When the gas-phase dissociation Zr(CF3)(OMe)3 → Zr(OMe)3 + CF3 is calculated with r2SCAN-D4//ωB97X-D3(BJ) (remark: not checked against measurements), the bond dissociation energy at 0 K is 3.03 eV.